Calculated properties

single H substituting for one O in amorphous In–Zn oxide of composition In:Zn = 1:1, avg. over sites by HSE06 (remark: a learned potential made the glass; not checked against measurements; only 9 of 21 sites gave a value; in r2SCAN it would probably ionise first at some sites) -> lowest single-hop barrier (charge +1, H moves among the metals) 1.39 eV
ion-pair production in the gas phase (e + HC₃N → H⁺ + NCCC⁻ + e), parent molecule: cyanoacetylene by r2SCAN-D4//ωB97X-D3(BJ) (remark: not checked against measurements) -> thermochemical threshold energy at 0 K 14.98 eV